HISS + transition-state theory with r²SCAN prefactors gives interstitial H in amorphous In-Ga-Zn oxide (In:Ga:Zn = 1:1:4) (156-atom sample no. 5) (remark: a learned potential made the glass; the activation energy is too high, to judge by measurements) a log10 of the diffusion pre-exponential factor D0 in cm²/s, charge state +1, 100 to 400 °C of -0.1.